Calculated properties

At the DFT-r2SCAN level, the $\mathrm{Se_{Cl}}$ defect in halite (NaCl) (1 out of 16) shows an energy of substitution of 3.77 eV.
At the AM05 level, the $\mathrm{Al_{Zn}}$ defect (site 5 of 5) in Mg$_2$Zn$_5$O$_7$ [R3m] (1 out of 15) (remark: doubtful: it includes the strain energy of another functional's geometry) shows an energy of substitution of -2.60 eV.
According to SevenNet-0 (machine-learned potential), the $\mathrm{Sb_{Se}}$ defect (site 2 of 3) in Pb$_4$SnSe$_5$ [R$\bar{3}$m] (1 out of 20) has an energy of substitution of 1.30 eV.
At the DFT-PBEsol level, Te substituting for Bi in BaMg2Bi2 [P-3m1] (1 in 12) shows an energy of substitution of -0.50 eV.
According to PET-MAD-S 1.6 (machine-learned potential), the $\mathrm{Ca_{La}}$ defect in LaPd$_2$Sb$_2$ [P4/nmm] (1 out of 6) has an energy of substitution of 0.97 eV.
At the DFT-r2SCAN level, the $\mathrm{Br_{Se}}$ defect in Li$_3$PSeS$_3$ [Cm] (1 out of 8) (remark: doubtful: it includes the strain energy of another functional's geometry) shows an energy of substitution of -0.04 eV.
At the DFT-r2SCAN level, the $\mathrm{Hf_{Y}}$ defect (site 3 of 3) in Y$_3$Sc$_2$InN$_6$ [P3m1] (1 out of 9) shows an energy of substitution of -0.44 eV.
At the DFT-PBE level, the $\mathrm{Sb_{Se}}$ defect (site 2 of 3) in Hg$_2$SSe [P3m1] (1 out of 9) shows an energy of substitution of 1.23 eV.